First-principles data

Calculations on a defect pair of a P-for-N substitution and an As-for-N substitution (P_N–As_N) in gallium nitride (GaN) (charge +1, spin 1/2, about C1 symmetry, nucleus: Ga with 3 N at 1.92 to 1.93 Å and 1 As at 2.29 Å, 2.29 Å from the atom with the most spin, the higher in isotropic coupling's size of 2 such) with PBEsol on HSE06 geometries (remark: the isotropic part lacks core polarization) yield a ⁶⁹Ga isotropic hyperfine coupling of -23.5 MHz and a ⁶⁹Ga anisotropic hyperfine parameter b (A∥ = a + 2b) of -1.13 MHz.